Computed values

When W on Si's site in zinc-blende GeSi [F-43m] (ordered model, neutral, 2 unpaired electrons, 1e20 defects/cm³) is calculated with PBEsol (partly with r²SCAN force constants) + T-matrix and Boltzmann transport (remark: the same calculation in r2SCAN missed its lab check; leaves out scattering by the defect's spin or reorientation; from a small supercell, whose images affect the defect strongly; the real, disordered material conducts heat much less well), the average defect scattering rate of 0.5 THz phonons from the force-constant difference alone is 0.030 ns⁻¹, the average defect scattering rate of 1 THz phonons from the force-constant difference alone is 0.55 ns⁻¹, the average defect scattering rate of 1.5 THz phonons from the force-constant difference alone is 3.8 ns⁻¹, the average defect scattering rate of 2 THz phonons from the force-constant difference alone is 39 ns⁻¹, the average defect scattering rate of 3 THz phonons from the force-constant difference alone is 88 ns⁻¹ and the average defect scattering rate of 4 THz phonons from the force-constant difference alone is 67 ns⁻¹. When an Ag substitutional on C in 3C-silicon carbide (charge +3, no free-carrier scattering, 1e20 defects/cm³) is calculated with r²SCAN + T-matrix and Boltzmann transport (remark: this method missed its lab check on dopants that give free carriers; the defect's scattering is probably a little low), the average defect scattering rate of 2 THz phonons from the force-constant difference alone is 0.44 ns⁻¹, the average defect scattering rate of 3 THz phonons from the force-constant difference alone is 6.2 ns⁻¹, the average defect scattering rate of 4 THz phonons from the force-constant difference alone is 460 ns⁻¹, the average defect scattering rate of 6 THz phonons from the force-constant difference alone is 31 ns⁻¹, the average defect scattering rate of 8 THz phonons from the force-constant difference alone is 110 ns⁻¹ and the average defect scattering rate of 12 THz phonons from the force-constant difference alone is 120 ns⁻¹. When an As interstitial in β-silicon nitride (charge +2, 1 unpaired electron, no free-carrier scattering, 1e20 defects/cm³) is calculated with PBEsol (partly with r²SCAN force constants) + T-matrix and Boltzmann transport (remark: the same calculation in r2SCAN missed its lab check on dopants that give free carriers; the defect's scattering is probably a little low; leaves out scattering by the defect's spin or reorientation; this method makes the pure crystal's conductivity far too high; rough, as an atom is too loosely held to be harmonic), the average defect scattering rate of 2 THz phonons from the force-constant difference alone is 0.66 ns⁻¹, the average defect scattering rate of 3 THz phonons from the force-constant difference alone is 5.2 ns⁻¹, the average defect scattering rate of 4 THz phonons from the force-constant difference alone is 6.0 ns⁻¹, the average defect scattering rate of 6 THz phonons from the force-constant difference alone is 46 ns⁻¹, the average defect scattering rate of 8 THz phonons from the force-constant difference alone is 100 ns⁻¹ and the average defect scattering rate of 12 THz phonons from the force-constant difference alone is 110 ns⁻¹. We ran r²SCAN + T-matrix and Boltzmann transport on a Ge substitutional on B in BN (boron nitride) [F-43m, No. 216] (charge +1, no free-carrier scattering, 1e20 defects/cm³) (remark: this method missed its lab check on dopants that give free carriers; the defect's scattering is probably a little low) and found that its average defect scattering rate of 3 THz phonons from the force-constant difference alone is 0.031 ns⁻¹, its average defect scattering rate of 4 THz phonons from the force-constant difference alone is 0.10 ns⁻¹, its average defect scattering rate of 6 THz phonons from the force-constant difference alone is 0.63 ns⁻¹, its average defect scattering rate of 8 THz phonons from the force-constant difference alone is 2.5 ns⁻¹, its average defect scattering rate of 12 THz phonons from the force-constant difference alone is 25 ns⁻¹ and its average defect scattering rate of 16 THz phonons from the force-constant difference alone is 78 ns⁻¹. When an Er substitutional on Ga in monoclinic gallium oxide (octahedral Ga site, neutral, 1e20 defects/cm³) is calculated with HSE06 (partly with r²SCAN force constants) + T-matrix and Boltzmann transport (remark: the same calculation in r2SCAN missed its lab check; the longest shear waves are probably too slow), the average defect scattering rate of 1 THz phonons from the force-constant difference alone is 0.18 ns⁻¹. When a Cl interstitial in C (carbon) [Fd-3m, No. 227] (charge +1, no free-carrier scattering, 1e20 defects/cm³) is calculated with r²SCAN + T-matrix and Boltzmann transport (remark: this method missed its lab check on dopants that give free carriers), the average defect scattering rate of 4 THz phonons from the force-constant difference alone is 1.3 ns⁻¹, the average defect scattering rate of 6 THz phonons from the force-constant difference alone is 12 ns⁻¹, the average defect scattering rate of 8 THz phonons from the force-constant difference alone is 120 ns⁻¹, the average defect scattering rate of 12 THz phonons from the force-constant difference alone is 87 ns⁻¹, the average defect scattering rate of 16 THz phonons from the force-constant difference alone is 130 ns⁻¹ and the average defect scattering rate of 24 THz phonons from the force-constant difference alone is 180 ns⁻¹. When a Zn substitutional on Al in cubic aluminum arsenide (charge -1, no free-carrier scattering, 1e20 defects/cm³) is calculated with PBEsol (partly with r²SCAN force constants) + T-matrix and Boltzmann transport (remark: the same calculation in r2SCAN missed its lab check on dopants that give free carriers; the defect's scattering is probably a little low), the average defect scattering rate of 0.5 THz phonons from the force-constant difference alone is 0.0017 ns⁻¹, the average defect scattering rate of 1 THz phonons from the force-constant difference alone is 0.029 ns⁻¹, the average defect scattering rate of 1.5 THz phonons from the force-constant difference alone is 0.24 ns⁻¹, the average defect scattering rate of 2 THz phonons from the force-constant difference alone is 3.0 ns⁻¹, the average defect scattering rate of 3 THz phonons from the force-constant difference alone is 18 ns⁻¹ and the average defect scattering rate of 4 THz phonons from the force-constant difference alone is 18 ns⁻¹. We ran r²SCAN + T-matrix and Boltzmann transport on a Se substitutional on As in zinc blende gallium arsenide [F-43m, No. 216] (charge +1, no free-carrier scattering, 1e20 defects/cm³) (remark: this method missed its lab check on dopants that give free carriers; the defect's scattering is probably a little low) and found that its average defect scattering rate of 0.5 THz phonons from the force-constant difference alone is 0.0024 ns⁻¹, its average defect scattering rate of 1 THz phonons from the force-constant difference alone is 0.053 ns⁻¹, its average defect scattering rate of 1.5 THz phonons from the force-constant difference alone is 0.62 ns⁻¹, its average defect scattering rate of 2 THz phonons from the force-constant difference alone is 4.6 ns⁻¹, its average defect scattering rate of 3 THz phonons from the force-constant difference alone is 5.5 ns⁻¹ and its average defect scattering rate of 4 THz phonons from the force-constant difference alone is 4.0 ns⁻¹.